surface reaction Mo(OH)Cl4_ads → MoOCl4_ads + H_ads on single-crystal Mo(110)
functional: RPBE//rev-vdW-DF2
remark: this method puts whole depositions too far uphill
reaction energy at infinite separation of the adsorbed species: -0.91 eV

an isolated pair of neutral He and Ga atoms, lowest electronic state found, the interaction energy over the bare nuclei's repulsion
functional: scalar-relativistic r2SCAN
remark: not checked against measurements
screening function Φ(R = 1.3 Å): 0.00566
screening function Φ(R = 1.4 Å): 0.00428
screening function Φ(R = 1.5 Å): 0.00328
screening function Φ(R = 1.6 Å): 0.00253
screening function Φ(R = 1.8 Å): 0.00153
screening function Φ(R = 2 Å): 0.000925

bare W(110), Cl atom (bonded to 3 W of the surface) of the adsorbed product of the step HfCl4 → HfCl3* + Cl*, coverage 0.88 per nm²
functional: RPBE ΔSCF on r2SCAN+rVV10 geometries
remark: not checked against measurements; the product may have lower forms
BE(Cl 2p3/2) + Φ(adsorbate-free surface) − BE(Cl 2p3/2, Cl bonded to Hf in HfCl4 gas): -1.69 eV

β-Si3N4, defect pair of a C-on-Si substitution and a C-on-Si substitution, charge -4, C1 but nearly Cs symmetry, local vibrational mode: the highest of 5 found about its light atoms, an asymmetric N-C-C stretch
functional: r2SCAN meta-GGA
remark: the structure may be metastable in r2SCAN; further local modes may be missing
fraction of the mode's kinetic energy on the defect C atom nearest to N: 0.66
fractional contribution to the kinetic energy of the mode from one nitrogen atom located 1.19 Å from the defect carbon: 0.26
fraction of the mode's kinetic energy localized on the defect's C atom nearest to C: 0.08
displacement angle θ from the c axis (defect C nearest N): 90 deg

a-InGaZnO4 model prepared by cooling at 3 K/ps, In atom (bonded to 5 O; 3.37 Å from the defect) at an O vacancy (charge +2; the missing O was bonded to 1 In, 1 Ga and 1 Zn; nearest metals Ga at 2.2 Å, In at 2.3 Å, Zn at 2.3 Å, Zn at 2.7 Å and Zn at 3.2 Å)
functional: HSE06 on r2SCAN geometries
remark: such values missed their lab check, which had only other elements; a learned potential made the glass
QCC C_Q for In-115: -200 MHz

clean Co(0001) surface, reaction Ru(tmm)(CO)3 → C7H5O3Ru* + H* (by C-H scission; Ru(tmm)(CO)3 = tricarbonyl(trimethylenemethane)ruthenium), 0.84 nm² of surface per supercell
functional: rev-vdW-DF2//r2SCAN+rVV10
remark: r2SCAN+rVV10 missed its lab check on barriers
transition-state level, with the zero of energy at the separated reactants: -2.19 eV

reaction InH3(PH3)(g) + e⁻ → InH2(PH3)⁺(g) + H⁻(g) + e⁻
functional: r2SCAN-D4//ωB97X-D3(BJ)
remark: not checked against measurements
0 K thermochemical threshold energy: 8.23 eV

H2S(ads) on a-Al2O3, OH site density 7.2 /nm², molecular adsorbate, areal density 0.90 nm⁻²
functional: RPBE-D3//r2SCAN+rVV10
remark: not checked against measurements; one small patch, and a learned potential made the glass; the surface is metastable, as it has a lower form
E_ads (negative for stable adsorption): -0.60 eV